Simulation summary

r2SCAN ΔSCF on r2SCAN+rVV10 geometries gives a Fe atom (in C4FeO4; bonded to 4 C, and to O of the surface) of the adsorbed product of the step Fe(CO)5 → Fe(CO)4* + CO on α-cristobalite SiO2(101) surface with 4.9 single silanol groups per nm² (at a coverage of 0.61/nm²) (remark: not checked against measurements; the product may have lower forms; less sure, as electrons probably drifted into a level that the hole pulls down; less sure for a transition metal in a compound) a Fe 2p3/2 core-level shift with respect to Fe bound to 5 C atoms in gaseous Fe(CO)5 of -1.52 eV and a core-hole screening part of the Fe 2p3/2 CLS relative to Fe coordinated to 5 C in an isolated Fe(CO)5 molecule of -0.60 eV.